Simulation summary

With DFT-r2SCAN, we obtain for the (100) surface plane of K₂TlPO₄ (Imm2, orthorhombic) (d_slab = 14.2 Å) an electron affinity of 2.40 eV.
Calculations on the (110) surface plane of L10 FeNi (P4/mmm, tetragonal) (d_slab = 5.2 Å) with DFT-PBEsol yield an average nearest-neighbour interatomic distance of 2.439 Å, a distance between the top and bottom atomic planes of the slab of 3.455 Å and a minimum interatomic distance of 2.428 Å.
With r²SCAN+SOC, we obtain for Ti₄InBiN₂ (P6̄m2, hexagonal) a density of states within about 0.2 eV of the Fermi energy of 0.636 states/eV per atom.
Calculations on a Bi_Sn center (next to 4 S and 2 Te) in a sheet of Sn₂S₃Te (sublattice concentration 1/12) with DFT-HSE06 yield a theoretical maximum bandgap in the neighbourhood of the Fermi energy of 0.853 eV and a highest spin magnetic moment among all atomic sites of 0.106 Bohr magnetons.
Calculations on a neutral V_Rh center (next to 2 Ni and 10 Rh) in Rh₇Ni (Fm3̄m, cubic) (32-site supercell) with DFT-PBEsol (remark: doubtful) yield a net spin magnetic moment per cell of 6.275 Bohr magnetons.
With DFT-r2SCAN, we obtain for a Li_Ag center in SrAgZn₂In (C2, monoclinic) (sublattice concentration 1/5) a density of states within about 0.4 eV of the Fermi energy of 0.469 states/eV per atom.
With DFT-HSE06, we obtain for W₂Fe₃Si (P6₃/mmc, hexagonal) a theoretical VBM–CBM gap of 0.00 eV.
With mTASK, we obtain for Sc2BiSbO8 (Immm) a hole conductivity effective mass (directional harmonic mean) of 1.706 m₀.
With DFT-HSE06, we obtain for a neutral Cᵢ center in Ta₂Mo (P3̄m1, trigonal) (36-site supercell) a density of states within about 0.4 eV of the Fermi energy of 0.710 states/eV per atom.
With SevenNet-l3i5 (machine-learned potential), we obtain for MgRuCoGe (F4̄3m, cubic) a frequency of the lowest Γ-point optical mode (negative values denote imaginary frequencies) of 128.7 cm^-1.
Calculations on the (001) surface plane of HfPtPd₂ (Cmcm, orthorhombic) (d_slab = 4.6 Å) with DFT-PBEsol yield a density of states within about 0.2 eV of the Fermi energy of 0.555 states/eV per atom.
Calculations on a neutral Hf vacancy in HfFe2Al (P4/mmm) (32-atom cell, from the pure elements) with DFT-r2SCAN (remark: doubtful: two programs disagree under PBEsol) yield an energy of formation of 2.13 eV.
With AM05, we obtain for ZnInF₅ (C2/c, monoclinic) a theoretical maximum bandgap in the neighbourhood of the Fermi energy of 3.095 eV and a theoretical ε(lowest unoccupied) − ε(highest occupied) of 3.095 eV.
Calculations on the (100) surface of Sr2TeH2 (I4/mmm) (12.3 Å film) with PBEsol+D3 (remark: doubtful: it includes the strain energy of another functional's geometry) yield a surface formation energy of 1.00 J m⁻².
Calculations on a Hf_In center (site 2 of 2) in In₃Te₄ (R3̄m, rhombohedral) (sublattice concentration 1/12) with r²SCAN+rVV10 yield a density of states within about 0.4 eV of the Fermi energy of 0.254 states/eV per atom.
Calculations on an isolated sheet of hafnium pentatelluride (HfTe₅) (Cm, monoclinic) (number of layers: 2) with rVV10 (remark: doubtful) yield an ionisation energy of 4.84 eV.